the reaction Ni(iPr-dad)2* + O* → Ni(CH3CH(CH3)NCHCHNC(CH3)CH3)(iPr-dad)* + OH* on Ni(111), iPr-dad: 1,4-diisopropyl-1,4-diazabutadiene by harmonic transition-state theory on optB88-vdW//rev-vdW-DF2 (remark: the same calculation in rev-vdW-DF2 missed its lab check on barriers) -> log10 k_fwd (s⁻¹ per site, unit coverages) at 200 °C 3.1, log10 k_fwd (s⁻¹ per site, unit coverages) at 300 °C 4.7, log10 k_fwd (s⁻¹ per site, unit coverages) at 400 °C 5.9